DFT results

CsCl-type KH (Pm-3m), -1.2% biaxial strain in the (001) plane by DFT-PBEsol → static relative permittivity 10.1